compound & symmetry & case & theory & remark & result \\
\hline
Co$_{3}$Fe$_{2}$Ni$_{3}$ & #47 & biaxially strained by +4.5% in the (001) plane, cell otherwise fixed & PBEsol & - & mean distance to the nearest neighbour 2.503 Å; shortest distance from Fe to its first shell of neighbours 2.500 Å; longest distance from Fe to its first shell of neighbours 2.581 Å \\
C$_{2}$SiTa & #186 & - & LAK & - & density of states within about 0.4 eV of the Fermi level 0.296 states/eV per atom \\
NbO$_{10}$Ta$_{3}$ & #38 & - & PET-MAD-S 1.6 (machine-learned potential) & - & lowest optical phonon at the zone centre (negative if imaginary) 44.57 cm⁻¹ \\
PZT 50/50 & #99 & - & PBE & doubtful & lattice constant c 9.022 Å \\